DFT results

Crystal & Symmetry & Case & Functional & Remark & Result \\
\hline
IrAl & Pm-3m & P trapped at a vacancy of Ir, P next to 8 Al and 6 Ir & r2SCAN meta-GGA & not checked against measurements; the real crystal is probably full of vacancies, unlike this ideal one; the small cell strains the interstitial, raising its energy & binding energy of interstitial P to the vacancy (positive if they attract, without zero-point energy) 3.91 eV; binding energy of interstitial P to the vacancy (positive if they attract, with zero-point energy) 3.95 eV \\
cubic Rh & Fm$\bar{3}$m, #225 & one phosphorus atom captured by a single vacancy, P at a site neighboring 12 Rh & r2SCAN+rVV10 on rescaled r2SCAN geometries & not checked against measurements & binding energy of interstitial P to the vacancy (positive if they attract, without zero-point energy) 3.20 eV \\
Ir & Fm-3m & P trapped at a vacancy, P next to 12 Ir & r2SCAN+rVV10 on rescaled r2SCAN geometries & not checked against measurements; the small cell strains the interstitial, raising its energy & binding energy of interstitial P to the vacancy (positive if they attract, without zero-point energy) 3.92 eV; binding energy of interstitial P to the vacancy (positive if they attract, with zero-point energy from r2SCAN) 3.99 eV \\
NiSi & Pnma & P trapped at a vacancy of Si, P next to 6 Ni and 2 Si & r2SCAN meta-GGA & not checked against measurements & binding energy of interstitial P to the vacancy (positive if they attract, without zero-point energy) 4.30 eV; binding energy of interstitial P to the vacancy (positive if they attract, with zero-point energy) 4.30 eV \\